DFT results

ScNi₂Si₂ (#139), (100) surface plane, 5.7 Å film by DFT-PBE → average nearest-neighbor distance 2.356 Å, geometric slab thickness excluding atomic radii 4.152 Å, minimum interatomic distance 2.210 Å
ordered Cd₀.₇₅Hg₀.₂₅S₀.₅Se₀.₅ (#8), (010) surface plane, 4.3 Å film by DFT-PBE → EA 3.91 eV
WSe₂, W-site Mo (Mo(W)) in a sheet, 1 in 12 by DFT-HSE06 → ionization potential (IP) 5.53 eV
ordered CoSi₀.₂₅Ge₀.₇₅ (#146), Co-site Fe (Fe(Co)) (next to 6 Co, 6 Ge and 1 Si), under -1% of biaxial strain in the (0001) plane ({111} on the underlying cubic axes), 25% Fe by DFT-r2SCAN → net spin magnetization integrated over the cell 3 μB, maximum local spin moment 1.232 μB
ordered MgGe₀.₅Si₀.₅N₂ (#4) by MACE-MPA-0 (machine-learned potential) → mean atomic volume 11.5 A^3/atom
SnSi₂N₄ (#11) by DFT-r2SCAN → minimum interatomic distance 1.714 Å
Bi₅SbTe₉ (#8) by PBE+D3(BJ) → E_form -0.21 eV/atom
CSi₃ (#42), neutral Si monovacancy (V(Si)) (next to 1 C), 32-atom cell by DFT-PBE → max. displacement of host atoms 0.443 Å